Calculated properties

1. thermal ALD of Mo on Mo(110) from Mo(C6H6)(CO)3, then N2O, doses: 10 Pa for 2 s then 100 Pa for 10 s, with 5 s purges: a mean-field microkinetic model on r2SCAN+rVV10//rev-vdW-DF2 (worse than guessing on published processes) (remark: this model missed its lab check; the model has no sink for the precursor's carbon, so any that stays limits growth; saturation is unsure, as dense layers rebuild the surface; self-limited growth, with solid MoO2 favoured; the precursor alone deposits more if its residues can form a compound) net Mo growth per cycle at 400 °C 3.4 atoms/nm²